formula  symmetry  method  remark  net spin moment [Bohr magnetons per atom]
orthorhombic Hg2 Te3 Zn1  Imm2, #44  r2SCAN+rVV10  -  0.00
Gd7TmMo12O48  Cm  DFT (r2SCAN)  4f moments left out; the magnetic order is undecided  0.10
rhombohedral As1 Cs2 Na2  R-3m, #166  r2SCAN+rVV10  -  0.00
SrLu2O4  Pnma  DFT (r2SCAN)  -  0.00